{"formula": "amorphous InGaZnO₄ generated with a cooling rate of 3 K/ps", "case": "In atom (bonded to 5 O; to 6 O without the defect; 3.53 Å from the defect) at interstitial H (charge +1; as a hydroxyl; nearest metals Zn at 2.5 Å, In at 2.6 Å, Ga at 2.9 Å, Zn at 2.9 Å and Zn at 3.1 Å)", "xc": "LAK on r²SCAN geometries", "remark": "such values missed their lab check, which had only other elements; a learned potential made the glass; includes a lasting rearrangement of the glass", "¹¹⁵In C_Q [MHz]": 342}
{"formula": "amorphous multicomponent oxide with In, Ga and Zn cations in a mole ratio of 5:1:3", "case": "In atom (with a share of the trapped electrons; neighbours O at 2.11, 2.16, 2.25 and 2.41 Å; nearest metal In at 2.87 Å; 3.38 Å from the defect) at interstitial H (charge -1; as a hydroxyl; nearest metals Zn at 2.6 Å, In at 2.8 Å, In at 2.9 Å, In at 3.1 Å and In at 3.1 Å)", "xc": "r2SCAN meta-GGA", "remark": "such values missed their lab check, which had only other elements; a learned potential made the glass; metals trap two of the electrons, and in HSE06 such forms are almost never as stable as charge +1; includes a lasting rearrangement of the glass; the sign means little, as η is near 1", "¹¹⁵In C_Q [MHz]": 206, "η (EFG)": 0.95}
{"formula": "amorphous multicomponent oxide with In, Ga and Zn cations in a mole ratio of 2:1:1", "case": "In atom (bonded to 5 O at 2.13 to 2.22 Å), quenched sample no. 7, free of defects", "xc": "HSE06 on r²SCAN geometries", "remark": "such values missed their lab check, which had only other elements; a learned potential made the glass", "¹¹⁵In C_Q [MHz]": 285}
{"formula": "a-In₂O₃", "case": "In atom (bonded to 5 O at 2.02 to 2.16 Å), quenched sample no. 3, free of defects", "xc": "r²SCAN with semicore states", "remark": "such values missed their lab check, which had only other elements; a learned potential made the glass", "¹¹⁵In C_Q [MHz]": 92}
{"formula": "amorphous multicomponent oxide with In, Ga and Zn cations in a mole ratio of 2:1:2", "case": "In atom (bonded to 6 O at 2.11 to 2.34 Å), quenched sample no. 4, free of defects", "xc": "LAK on r²SCAN geometries", "remark": "such values missed their lab check, which had only other elements; a learned potential made the glass", "¹¹⁵In C_Q [MHz]": 188}
{"formula": "amorphous multicomponent oxide with In, Ga and Zn cations in a mole ratio of 1:3:6", "case": "In atom (bonded to 5 O; to 6 O without the defect; 2.63 Å from the defect) at an O vacancy holding one H (charge +1; as H on metal; the missing O was bonded to 1 In, 2 Ga and 1 Zn; nearest metals Ga at 1.8 Å, Zn at 1.9 Å, In at 2.6 Å, Ga at 2.9 Å and Ga at 3.3 Å)", "xc": "HSE06 on r²SCAN geometries", "remark": "such values missed their lab check, which had only other elements; a learned potential made the glass; includes a lasting rearrangement of the glass", "¹¹⁵In C_Q [MHz]": 343}
{"formula": "amorphous multicomponent oxide with In, Ga and Zn cations in a mole ratio of 4:2:3", "case": "In atom (bonded to 6 O; 3.80 Å from the defect) at interstitial H (charge -1; as H on metal; nearest metals Zn at 1.7 Å, Zn at 1.8 Å, In at 2.4 Å, In at 3.2 Å and Ga at 3.2 Å)", "xc": "HSE06 on r²SCAN geometries", "remark": "such values missed their lab check, which had only other elements; a learned potential made the glass; usually not the lowest form at this charge; includes a lasting rearrangement of the glass", "¹¹⁵In C_Q [MHz]": 136}
{"formula": "amorphous indium zinc oxide with an atomic In:Zn ratio of 1:5", "case": "In atom (bonded to 6 O; 2.54 Å from the defect) at interstitial H (charge -1; as H on metal; nearest metals Zn at 1.7 Å, Zn at 1.9 Å, In at 2.5 Å, Zn at 2.6 Å and Zn at 2.7 Å)", "xc": "r2SCAN meta-GGA", "remark": "such values missed their lab check, which had only other elements; a learned potential made the glass; usually not the lowest form at this charge", "¹¹⁵In C_Q [MHz]": 118, "η (EFG)": 0.83}
{"formula": "amorphous indium gallium oxide with an atomic In:Ga ratio of 1:2", "case": "In atom (with a share of the trapped electrons; neighbours O at 2.22, 2.27, 2.29, 2.31, 2.35 and 2.44 Å; nearest metal Ga at 2.62 Å; 2.78 Å from the defect) at interstitial H (charge -1; as a hydroxyl; nearest metals Ga at 2.3 Å, Ga at 2.6 Å, Ga at 2.7 Å, In at 2.8 Å and Ga at 3.1 Å)", "xc": "LAK on r²SCAN geometries", "remark": "such values missed their lab check, which had only other elements; a learned potential made the glass; metals trap two of the electrons, and in HSE06 such forms are almost never as stable as charge +1; includes a lasting rearrangement of the glass", "¹¹⁵In C_Q [MHz]": -277, "η (EFG)": 0.38}
{"formula": "amorphous In-Ga-Zn oxide (In:Ga:Zn = 3:1:1)", "case": "In atom (bonded to 5 O and 1 H; to 5 O without the defect; 1.79 Å from the defect) at interstitial H (charge -1; as H on metal; nearest metals Ga at 1.7 Å, In at 1.8 Å, Zn at 2.7 Å, In at 3.2 Å and In at 3.3 Å)", "xc": "LAK on r²SCAN geometries", "remark": "such values missed their lab check, which had only other elements; a learned potential made the glass; usually not the lowest form at this charge", "¹¹⁵In C_Q [MHz]": -267}
{"formula": "amorphous indium gallium oxide with an atomic In:Ga ratio of 1:1", "case": "In atom (bonded to 6 O at 2.08 to 2.31 Å), quenched sample no. 3, free of defects", "xc": "HSE06 on r²SCAN geometries", "remark": "such values missed their lab check, which had only other elements; a learned potential made the glass", "¹¹⁵In C_Q [MHz]": -156}
{"formula": "amorphous multicomponent oxide with In, Ga and Zn cations in a mole ratio of 1:1:2", "case": "In atom (bonded to 6 O; 2.53 Å from the defect) at an O vacancy (charge +2; the missing O was bonded to 2 In and 2 Zn; nearest metals In at 2.0 Å, Zn at 2.4 Å, In at 2.5 Å, Zn at 3.2 Å and Zn at 3.3 Å)", "xc": "r2SCAN meta-GGA", "remark": "such values missed their lab check, which had only other elements; a learned potential made the glass; includes a lasting rearrangement of the glass", "¹¹⁵In C_Q [MHz]": 238, "η (EFG)": 0.51}
{"formula": "amorphous indium zinc oxide with an atomic In:Zn ratio of 5:1", "case": "In atom (bonded to 5 O; 3.22 Å from the defect) at interstitial H (charge +1; as a hydroxyl; nearest metals Zn at 2.6 Å, In at 2.7 Å, Zn at 2.8 Å, In at 2.9 Å and In at 3.2 Å)", "xc": "LAK on r²SCAN geometries", "remark": "such values missed their lab check, which had only other elements; a learned potential made the glass", "¹¹⁵In C_Q [MHz]": 354}
{"formula": "amorphous indium zinc oxide with an atomic In:Zn ratio of 1:1", "case": "In atom (bonded to 6 O; to 5 O without the defect; 2.87 Å from the defect) at an O vacancy holding two H (charge +2; as one H on metal and a hydroxyl; the missing O was bonded to 4 In; nearest metals In at 2.0 Å, In at 2.1 Å, In at 2.4 Å, In at 2.6 Å and In at 3.5 Å)", "xc": "r2SCAN meta-GGA", "remark": "such values missed their lab check, which had only other elements; a learned potential made the glass", "¹¹⁵In C_Q [MHz]": -141, "η (EFG)": 0.66}
{"formula": "amorphous In-Ga-Zn oxide (In:Ga:Zn = 5:1:6)", "case": "In atom (bonded to 5 O at 2.03 to 2.24 Å), defect-free, quenched sample 4", "xc": "LAK on r²SCAN geometries", "remark": "such values missed their lab check, which had only other elements; a learned potential made the glass", "¹¹⁵In C_Q [MHz]": 191}
{"formula": "amorphous multicomponent oxide with In, Ga and Zn cations in a mole ratio of 4:1:1", "case": "In atom (bonded to 6 O; 3.42 Å from the defect) at interstitial H (charge -1; as H on metal; nearest metals In at 1.7 Å, In at 2.1 Å, In at 3.1 Å, Ga at 3.2 Å and Ga at 3.4 Å)", "xc": "LAK on r²SCAN geometries", "remark": "such values missed their lab check, which had only other elements; a learned potential made the glass; usually not the lowest form at this charge", "¹¹⁵In C_Q [MHz]": -107}